Computed values

compound  space group  theory  result
V4O7F5  P1  r²SCAN+U  nearest neighbours (V–O) 1.60 Å; nearest neighbours (V–F) 1.85 Å
intermetallic Cu6In  R-3, No. 148  DFT (r2SCAN)  nearest neighbours (Cu–Cu) 2.44 Å; nearest neighbours (In–In) 2.64 Å
intermetallic La3Pd2Cu  P21/m, No. 11  DFT (r2SCAN)  nearest neighbours (Pd–Cu) 2.79 Å; nearest neighbours (La–Pd) 3.01 Å
yttrium rhodium platinum boride (YRh2PtB)  P4/mmm, No. 123  DFT (r2SCAN)  nearest neighbours (Pt–B) 2.10 Å; nearest neighbours (Rh–B) 2.11 Å; nearest neighbours (Y–Rh) 2.97 Å
hafnium platinum arsenide (Hf3Pt3As4)  I-43d, No. 220  DFT (r2SCAN)  nearest neighbours (Pt–As) 2.55 Å; nearest neighbours (Hf–Pt) 2.76 Å
Ag3Au4Sn2  P-1  DFT (r2SCAN)  nearest neighbours (Au–Au) 2.86 Å; nearest neighbours (Ag–Ag) 2.88 Å; nearest neighbours (Ag–Au) 2.91 Å; nearest neighbours (Au–Sn) 2.92 Å
Fe5Al8  I-43m  DFT (r2SCAN)  nearest neighbours (Fe–Fe) 2.48 Å; nearest neighbours (Fe–Al) 2.53 Å
dellaite (Ca6Si3O11(OH)2)  -  DFT (r2SCAN)  nearest neighbours (H–O) 0.96 Å; nearest neighbours (Si–O) 1.60 Å; nearest neighbours (Ca–O) 2.27 Å